Computed values

At the GGA-PBEsol level, rhombohedral Ga<sub>4</sub>Al<sub>3</sub>P<sub>2</sub>As<sub>5</sub> [R3m] shows an E<sub>form</sub> of -0.4 eV atom⁻¹.
At the MS-B86bl level, orthorhombic Hf<sub>3</sub>Nb<sub>3</sub>N<sub>4</sub>O<sub>6</sub> [Amm2] (remark: doubtful: it includes the strain energy of another functional's geometry) shows an E<sub>form</sub> of -2.1 eV atom⁻¹.
According to LDA, BaSrTl4Se4 [P2/m] (remark: doubtful: it includes the strain energy of another functional's geometry) has an E<sub>form</sub> of -1.0 eV atom⁻¹.
According to LDA, Tl2MnFCl3 [Immm] (remark: not the ground state; doubtful: it includes the strain energy of another functional's geometry) has an E<sub>form</sub> of -1.2 eV atom⁻¹.
According to RPA@r2SCAN, tetragonal NbNiSi [P4/nmm] has an E<sub>form</sub> of -0.6 eV atom⁻¹.
According to SevenNet-0 (machine-learned potential), cubic RbKNaCuF<sub>6</sub> [F-43m] has an E<sub>form</sub> of -2.3 eV atom⁻¹.
According to r²SCAN, hexagonal CuCN<sub>2</sub> [P6<sub>3</sub>/mmc] has an E<sub>form</sub> of 0.3 eV atom⁻¹.
According to GGA-PBEsol, L12 Ni<sub>3</sub>Au has an E<sub>form</sub> of 0.1 eV atom⁻¹.
At the LDA level, monoclinic Ba<sub>2</sub>Pt<sub>2</sub>Au<sub>2</sub>BiAsSb<sub>2</sub> [Pm] (remark: doubtful: it includes the strain energy of another functional's geometry) shows an E<sub>form</sub> of -0.7 eV atom⁻¹.
According to RPA@r2SCAN, WOs2Ga [P4/mmm] has an E<sub>form</sub> of 0.0 eV atom⁻¹.
According to LDA, trigonal FeNiSe [P-3m1] (remark: doubtful: it includes the strain energy of another functional's geometry) has an E<sub>form</sub> of 0.0 eV atom⁻¹.
At the vdW-DF-cx level, Rh7Sn [Fm-3m] (remark: doubtful: it includes the strain energy of another functional's geometry) shows an E<sub>form</sub> of -0.1 eV atom⁻¹.
At the HSE level, hexagonal NiAuPd<sub>3</sub>Al [P-6m2] (remark: doubtful: it includes the strain energy of another functional's geometry) shows an E<sub>form</sub> of -0.3 eV atom⁻¹.
At the GGA-PBEsol level, tetragonal Fr<sub>2</sub>PdH<sub>4</sub> [I4/mmm] shows an E<sub>form</sub> of -0.3 eV atom⁻¹.
At the r2SCAN+D3(BJ) level, triclinic C<sub>26</sub>H<sub>8</sub>Cl<sub>2</sub>F<sub>14</sub>N<sub>2</sub>O<sub>4</sub> [P-1] shows an E<sub>form</sub> of -0.8 eV atom⁻¹.
At the GGA-PBEsol level, BaWAs3 [C2/m] shows an E<sub>form</sub> of -0.2 eV atom⁻¹.
According to HSE, orthorhombic SnPtS<sub>4</sub> [Pma2] has an E<sub>form</sub> of -0.5 eV atom⁻¹.
At the r²SCAN level, In6Al2Sb3As5 [R3m] shows an E<sub>form</sub> of -0.3 eV atom⁻¹.
At the LDA level, rhombohedral Hf<sub>4</sub>IrNi<sub>3</sub> [R-3m] (remark: doubtful: it includes the strain energy of another functional's geometry) shows an E<sub>form</sub> of -0.6 eV atom⁻¹.
According to HSE06+D3(BJ), trigonal ZrTi<sub>2</sub>Se<sub>6</sub> [P-31m] (remark: doubtful: it includes the strain energy of another functional's geometry) has an E<sub>form</sub> of -1.3 eV atom⁻¹.
According to LDA, monoclinic InAlNSb [P2<sub>1</sub>/m] (remark: doubtful: it includes the strain energy of another functional's geometry) has an E<sub>form</sub> of -0.4 eV atom⁻¹.
According to PET-MAD-S 1.6 (machine-learned potential), tetragonal Sn<sub>2</sub>Cd<sub>2</sub>SeTe<sub>3</sub> [I4/mmm] has an E<sub>form</sub> of -0.4 eV atom⁻¹.
According to TPSS, monoclinic In<sub>3</sub>Ga<sub>2</sub>As<sub>2</sub>Sb<sub>3</sub> [C2] (remark: doubtful: it includes the strain energy of another functional's geometry) has an E<sub>form</sub> of -0.1 eV atom⁻¹.
According to AM05, tetragonal CaCuZn<sub>2</sub>Se<sub>4</sub> [I-42m] (remark: doubtful: it includes the strain energy of another functional's geometry) has an E<sub>form</sub> of -0.7 eV atom⁻¹.